Simulation summary

compound	space group	functional	remark	result
hexagonal scandium platinum copper germanide Sc3Pt3CuGe2	P-62m	PET-MAD-S 1.6 (machine-learned potential)	-	C44 55.99 GPa; Poisson's ratio (Hill) 0.319; vL (polycrystal) 4.571 km s⁻¹; vt (polycrystal) 2.357 km s⁻¹; elastic Debye temperature θD 307.6 K
rhombohedral barium strontium lutetium oxide Ba2SrLu4O9	R3	MACE-MPA-0 (machine-learned potential)	-	C44 43.97 GPa; maximum phonon frequency at Γ (simulation cell) 656.9 cm-1; Ba3Lu4O9–Sr3Lu4O9 mixing energy (R3 endmembers as reference) -8.487 meV/atom; Poisson's ratio (Hill) 0.285; vL (polycrystal) 4.908 km s⁻¹; vt (polycrystal) 2.690 km s⁻¹
CoPtNi2	P4/mmm	EAM (force field)	-	C44 96.57 GPa; Poisson's ratio (Hill) 0.359
In7As4Sb3	R3	PET-OMat-S (machine-learned potential)	-	C44 18.95 GPa; Poisson's ratio (Hill) 0.282; Vickers hardness HV from an empirical formula 3.281 GPa
V5W4Cr	P4/mmm	PET-OMat-S (machine-learned potential)	-	C44 31.51 GPa; Poisson's ratio (Hill) 0.398; vL (polycrystal) 4.946 km s⁻¹; vt (polycrystal) 2.038 km s⁻¹; elastic Debye temperature θD 283.3 K
rhombohedral V-W compound V7W6	R-3m	PET-OMat-S (machine-learned potential)	-	C44 80.52 GPa; Poisson's ratio (Hill) 0.333; vL (polycrystal) 5.243 km s⁻¹; vt (polycrystal) 2.625 km s⁻¹; elastic Debye temperature θD 357.8 K
tetragonal Nb-Co-Al compound NbCo2Al3	P4/mmm	SevenNet-l3i5 (machine-learned potential)	-	C44 96.57 GPa; Poisson's ratio (Hill) 0.345; vL (polycrystal) 6.250 km s⁻¹; vt (polycrystal) 3.042 km s⁻¹; elastic Debye temperature θD 431.4 K
rhombohedral In4GaTe3Se2	R-3m	PET-OMat-S (machine-learned potential)	-	C44 13.85 GPa; Poisson's ratio (Hill) 0.343; vL (polycrystal) 3.132 km s⁻¹; vt (polycrystal) 1.533 km s⁻¹; elastic Debye temperature θD 168.5 K
tetragonal In2AlAs2Sb	I-4m2	PBEsol	-	C44 33.11 GPa; Poisson's ratio (Hill) 0.294; Vickers hardness HV from an empirical formula 3.943 GPa; vL (polycrystal) 4.156 km s⁻¹; vt (polycrystal) 2.244 km s⁻¹; elastic Debye temperature θD 245.0 K
hexagonal tungsten molybdenum nitride W2MoN3	P-6m2	PET-MAD-S 1.6 (machine-learned potential)	-	C44 81.35 GPa; Poisson's ratio (Hill) 0.332; vL (polycrystal) 5.899 km s⁻¹; vt (polycrystal) 2.956 km s⁻¹; elastic Debye temperature θD 456.4 K
tetragonal tantalum ruthenium silicide TaRu5Si4	P4/mmm	PBEsol	-	C44 69.01 GPa; Poisson's ratio (Hill) 0.345; vL (polycrystal) 6.274 km s⁻¹; vt (polycrystal) 3.052 km s⁻¹; elastic Debye temperature θD 435.2 K
tetragonal Zr-Nb-Pd compound Zr4NbPd3	P4/mmm	PET-MAD-S 1.6 (machine-learned potential)	-	C44 42.77 GPa; Poisson's ratio (Hill) 0.393
hexagonal Ca-Mg-Cu compound CaMgCu	P-62m	SevenNet-l3i5 (machine-learned potential)	-	C44 23.53 GPa; Poisson's ratio (Hill) 0.325; vL (polycrystal) 4.482 km s⁻¹; vt (polycrystal) 2.283 km s⁻¹; elastic Debye temperature θD 267.7 K
tetragonal W-Mo-Cr compound WMo2Cr	P4/mmm	SevenNet-0 (machine-learned potential)	-	C44 4.30 GPa; Poisson's ratio (Hill) 0.472; vL (polycrystal) 4.734 km s⁻¹; vt (polycrystal) 1.096 km s⁻¹; elastic Debye temperature θD 151.2 K
hexagonal Mg-Y-Au-Cu compound Mg3Y3Au2Cu	P-62m	PET-OMAD-S (machine-learned potential)	-	C44 38.52 GPa; Poisson's ratio (Hill) 0.339; vL (polycrystal) 3.830 km s⁻¹; vt (polycrystal) 1.891 km s⁻¹; elastic Debye temperature θD 227.1 K
rhombohedral barium strontium thallium iodide BaSrTl2I6	R3	SevenNet-l3i5 (machine-learned potential)	-	C44 3.51 GPa; Poisson's ratio (Hill) 0.416; vL (polycrystal) 1.879 km s⁻¹; vt (polycrystal) 0.712 km s⁻¹; elastic Debye temperature θD 64.74 K
CdIn4As4Se	R3m	PBEsol	-	C44 20.61 GPa; Poisson's ratio (Hill) 0.310; vL (polycrystal) 3.931 km s⁻¹; vt (polycrystal) 2.064 km s⁻¹; elastic Debye temperature θD 225.8 K
hexagonal tantalum chromium germanide TaCrGe	P-62m	MACE-MPA-0 (machine-learned potential)	-	C44 119.4 GPa; Poisson's ratio (Hill) 0.318; vL (polycrystal) 5.342 km s⁻¹; vt (polycrystal) 2.762 km s⁻¹; elastic Debye temperature θD 375.4 K
tetragonal vanadium nitride V8N	P42/mnm	PET-OMAD-S (machine-learned potential)	-	C44 42.83 GPa; Poisson's ratio (Hill) 0.362; vL (polycrystal) 6.520 km s⁻¹; vt (polycrystal) 3.034 km s⁻¹; elastic Debye temperature θD 443.0 K
tetragonal Sc-Fe-Al compound ScFeAl2	P4/mmm	PET-OMat-S (machine-learned potential)	doubtful: it relaxed to a cell whose proportions differ from the given one's by over 8%	C44 88.16 GPa; Poisson's ratio (Hill) 0.229; vL (polycrystal) 6.809 km s⁻¹; vt (polycrystal) 4.038 km s⁻¹; elastic Debye temperature θD 534.7 K
Rb3K2CuAs2	R-3m	PBEsol	-	C44 4.71 GPa; maximum phonon frequency at Γ (simulation cell) 263.6 cm-1; Poisson's ratio (Hill) 0.294; vL (polycrystal) 2.898 km s⁻¹; vt (polycrystal) 1.565 km s⁻¹; elastic Debye temperature θD 164.0 K
tetragonal rubidium palladium hydride Rb2PdH4	I4/mmm	SevenNet-l3i5 (machine-learned potential)	-	C44 4.51 GPa; Poisson's ratio (Hill) 0.325; vL (polycrystal) 2.640 km s⁻¹; vt (polycrystal) 1.344 km s⁻¹; elastic Debye temperature θD 159.8 K
tetragonal calcium indium iridium germanide CaIn2Ir4Ge4	I-42m	PBEsol	-	C44 97.33 GPa; Poisson's ratio (Hill) 0.272; vL (polycrystal) 4.894 km s⁻¹; vt (polycrystal) 2.741 km s⁻¹; elastic Debye temperature θD 341.7 K
orthorhombic Ca-Cu-Au compound Ca2CuAu	Cmmm	SevenNet-0 (machine-learned potential)	-	C44 20.44 GPa; Poisson's ratio (Hill) 0.319; vL (polycrystal) 3.382 km s⁻¹; vt (polycrystal) 1.743 km s⁻¹; elastic Debye temperature θD 203.6 K
PtPd4Se8	R-3m	MACE-MPA-0 (machine-learned potential)	-	C44 8.29 GPa; Poisson's ratio (Hill) 0.395
Li3PO4	I-42m	LDA	-	C44 65.33 GPa; Poisson's ratio (Hill) 0.276; vL (polycrystal) 7.357 km s⁻¹; vt (polycrystal) 4.093 km s⁻¹; elastic Debye temperature θD 646.2 K
rhombohedral lanthanum bismuth telluride La2BiTe	R-3m	MACE-MPA-0 (machine-learned potential)	-	C44 40.45 GPa; Poisson's ratio (Hill) 0.289; vL (polycrystal) 3.364 km s⁻¹; vt (polycrystal) 1.832 km s⁻¹; elastic Debye temperature θD 184.9 K
Cs2InBr5	I4mm	SG4	-	C44 3.92 GPa; maximum phonon frequency at Γ (simulation cell) 212.9 cm-1; Poisson's ratio (Hill) 0.307; vL (polycrystal) 1.764 km s⁻¹; vt (polycrystal) 0.930 km s⁻¹; elastic Debye temperature θD 89.29 K
hexagonal magnesium platinum gallium germanide Mg3PtGa3Ge2	P-62m	PET-OMat-S (machine-learned potential)	-	C44 20.53 GPa; Poisson's ratio (Hill) 0.349
tetragonal Co-Ni-Ga compound CoNi2Ga3	P4/mmm	SevenNet-0 (machine-learned potential)	-	C44 61.02 GPa; Poisson's ratio (Hill) 0.411; vL (polycrystal) 4.753 km s⁻¹; vt (polycrystal) 1.843 km s⁻¹; elastic Debye temperature θD 270.3 K
tetragonal Ta-Nb-W compound Ta4NbW	P4/mmm	MACE-MPA-0 (machine-learned potential)	-	C44 38.28 GPa; Poisson's ratio (Hill) 0.394; vL (polycrystal) 4.271 km s⁻¹; vt (polycrystal) 1.788 km s⁻¹; elastic Debye temperature θD 230.3 K
tetragonal Fe-Pt-Pd compound Fe3Pt2Pd	P4/mmm	PET-OMat-S (machine-learned potential)	-	C44 172.2 GPa; Poisson's ratio (Hill) 0.101; vL (polycrystal) 4.586 km s⁻¹; vt (polycrystal) 3.054 km s⁻¹; elastic Debye temperature θD 422.1 K